First-principles data

| Compound | Symmetry | System | Functional | Remark | Result |
|---|---|---|---|---|---|
| Ag3Tl3Te4Se2 | C2/m | - | LDA | doubtful: it includes the strain energy of another functional's geometry | heat of formation -0.07 eV per atom |
| ZrRu2Si | Fm-3m | -1% uniaxial strain parallel to [001] | BLYP | - | volume per atom 15.7 Å³/atom |
| SbN2F5 | Immm | - | PBEsol+D3 | doubtful: it relaxed to a cell whose proportions differ from the given one's by over 8% | heat of formation -1.67 eV per atom |
| Cs3RbO4 | C2 | - | PBEsol | - | mean clamped-ion dielectric constant 3.268; static refractive index n(0) averaged over directions 1.808 |
| B2NP | Pmn21 | - | rSCAN | - | average electron effective mass 0.61 m_e |
| Sc2MnAuC | P4/mmm | at p = 4 GPa | r2SCAN | not the ground state; without LO-TO splitting | top zone-centre optical mode 672 cm-1 |
| CaZnSSe | P-4m2 | - | N12 | - | mean clamped-ion dielectric constant 4.985; static refractive index n(0) averaged over directions 2.233; optical birefringence (extraordinary minus ordinary) -0.028 |
| Al2ZrO5 | Cmcm | biaxial ε_∥ = -1%, (001) plane | rigid-ion Morse (force field) | - | energy difference ΔE with respect to the unstrained lattice 2.455 meV/atom; average in-plane stress (σ_xx + σ_yy)/2 (tensile > 0) -3.540 GPa |
| TaCuPtPd | I-4m2 | - | LDA | - | calculated band gap E_g 0.00 eV |
| Ta2VCrCo2 | C2/m | - | HSE06 | - | B_0 258 GPa |
| KGeO6I | P312 | - | PBEsol | - | ε_s 7.5 |
| MgYAuGa | F-43m | +2% uniaxial strain along [110] | r2SCAN | without LO-TO splitting | top zone-centre optical mode 216 cm-1 |